DFT results

r²SCAN gives Mo(In) Σ3 (112)/[1-10] symmetric tilt grain boundary, bcc Mo host with In at the boundary (lowest-energy site, one solute atom per 0.73 nm²) a solute-to-nearest-Mo distance for the In solute of 2.80 Å, a Bader partial charge of the In impurity atom of -0.09 e and a V_Voronoi of the In solute of 17.1 Å3.